DFT results

NpNa2KF6 (space group R3, No. 146) was studied in DFT-r2SCAN, where its theoretical direct band gap equals 1.78 eV and its theoretical band gap including spin-orbit coupling equals 1.50 eV.
Within DFT-r2SCAN, KSb3O4Cl2 (space group Amm2) is found to have a conduction-band density-of-states effective mass of 1.6 mₑ, an effective density of states for electrons at room temperature of 5.2e+19 per cm³, an energy of the next conduction band above the lowest one of 0.84 eV, a hole effective mass of 1.7 mₑ, a m_dh* of 3.0 mₑ and a valence band effective density of states N_v at room temperature of 1.3e+20 per cm³.
weberite-type FeMgNa2F7 was studied in DFT-HSE06, where its max abs(m) in Fe atomic spheres equals 4.13 Bohr magnetons.
Within DFT-r2SCAN, RuSr2TlO6 (space group C2/m, No. 12) is found to have a V/N of 14 A^3/atom.
TlScGa2Br6 (space group R3) was studied in r²SCAN+rVV10, where its average volume of thallium atoms by Bader partitioning equals 32.5 Å3, its average volume of scandium atoms by Bader partitioning equals 10.5 Å3, its average volume of gallium atoms by Bader partitioning equals 24.2 Å3 and its average volume of bromine atoms by Bader partitioning equals 38.8 Å3.
Within DFT-r2SCAN, MnLa2N3 (space group Immm, No. 71) is found to have a G of 82.7 GPa, a Young's modulus E of 209 GPa, a transverse contraction ratio of 0.26, a theoretical density of 6.80 g/cm^3, a bulk modulus of elasticity of 147 GPa and a universal anisotropy of 0.16.
Within DFT-r2SCAN, V2RhPt3 (space group Pmm2) is found to have a net magnetization of 0.0 μB per atom.
Within DFT-r2SCAN, PtV3B4 (space group Pmmm, No. 47) is found to have a volume magnetization μ_0M of 0.21 T and a DOS spin polarization at E_F of 11 %.
Within DFT-r2SCAN, GaRh3Mg3 (space group Cmmm, No. 65) is found to have a mean Bader charge on magnesium atoms of 1.54 e, a mean Bader charge on rhodium atoms of -1.62 e and a mean Bader charge on gallium atoms of 0.25 e.
Ga4Au5Cu (space group C2/m, No. 12) was studied in DFT-r2SCAN, where its 450 nm reflectance equals 69 %, its 550 nm reflectance equals 73 %, its 633 nm reflectance equals 74 % and its 650 nm reflectance equals 74 %.
Mn2Zr2C3 (space group C2/m, No. 12) was studied in DFT-r2SCAN, where its V/N equals 12 A^3/atom.
Pb3Ca5 (space group P63/mcm, No. 193) was studied in DFT-r2SCAN, where its Ca 3d projected DOS at the Fermi level (states/eV per Ca atom) equals 0.49, its Pb 6s projected DOS at the Fermi level (states/eV per Pb atom) equals 0.011 and its Pb 6p projected DOS at the Fermi level (states/eV per Pb atom) equals 1.02.
Within DFT-r2SCAN, Sr2Ni2Ge (space group C2/c) is found to have a mean Bader charge on strontium atoms of 1.25 e, a mean Bader charge on nickel atoms of -0.83 e and a mean Bader charge on germanium atoms of -0.85 e.
Within DFT-r2SCAN, Nb5Cu (space group P4/mmm) is found to have a V/N of 17 A^3/atom.
Ba6Au3IBr2 (space group C2/m) was studied in r²SCAN+rVV10, where its theoretical E_g equals 0.0 eV.
PdLa2Ge3 (space group Fmmm, No. 69) was studied in DFT-r2SCAN, where its V/N equals 23 A^3/atom.